Simulation summary

the (10$\bar{2}$) Ca$_{2}$Ga$_{2}$GeO$_{7}$ surface (space group P2$_{1}$) was studied in r2SCAN meta-GGA, where its γ$_{surf}$ equals 1.0 J/m2. the (111) Ca$_{3}$MgSe$_{4}$ surface (space group P4/mmm) was studied in r2SCAN+rVV10, where its γ$_{surf}$ equals 0.6 J/m2. The (201) surface of BaHo2Te4 (space group Pnma) was studied in r2SCAN+rVV10 (remark: may be polar), where its γ$_{surf}$ equals 0.7 J/m2. Within r2SCAN meta-GGA, the (041) surface of CaPtZn2 (space group Cmcm) is found to have a γ$_{surf}$ of 0.9 J/m2. The (110) surface of Ca7Ce8Re8AgH48 (space group F-43m) was studied in r2SCAN meta-GGA (remark: perhaps lowered by a distortion), where its γ$_{surf}$ equals 0.9 J/m2. Within r2SCAN meta-GGA, the (110) ZnAl$_{2}$Se$_{2}$S$_{2}$ surface (space group C2) (remark: may be polar) is found to have a γ$_{surf}$ of 0.6 J/m2. Within r2SCAN meta-GGA, the (11$\bar{2}$1) Ac$_{3}$Pt$_{5}$ surface (space group P$\bar{6}$2m) is found to have a γ$_{surf}$ of 1.0 J/m2. Within r2SCAN meta-GGA, the (20$\bar{2}$1) NaNd$_{3}$GeS$_{7}$ surface (space group P6$_{3}$) is found to have a γ$_{surf}$ of 0.6 J/m2. the (230) Mg$_{2}$GaSbN$_{4}$ surface (space group Pmn2$_{1}$) was studied in r2SCAN meta-GGA, where its γ$_{surf}$ equals 1.5 J/m2. Within r2SCAN+rVV10, a (001)-oriented surface of Co4 Sm1 Sn6 (space group #121) is found to have a γ$_{surf}$ of 1.1 J/m2. Within r2SCAN+rVV10, the (101) Ba$_{3}$PdBi$_{2}$ surface (space group Pnma) is found to have a γ$_{surf}$ of 0.5 J/m2. Within r2SCAN meta-GGA, the (10$\bar{1}$) AgHf$_{7}$O$_{16}$ surface (space group P1) (remark: may be polar) is found to have a γ$_{surf}$ of 1.2 J/m2.